Simulation summary

Compound; Theory; Volume per atom [Å3/atom]
double perovskite NbLuBa2O6; DFT (r2SCAN); 15